K2AuCoO4 (space group Amm2), (010) surface, 6.6 Å film | HSE06 | net magnetic moment: 0.25 μB per atom
CCrNa3O7Si (space group P21/m) | HISS | net magnetic moment: 0.23 μB per atom
fcc Co, (111) surface, film thickness 4.0 Å | MVS (remark: doubtful) | net magnetic moment: 1.71 μB per atom
I4MoOTl (space group C2) | TASK (remark: not the ground state) | net magnetic moment: 0.14 μB per atom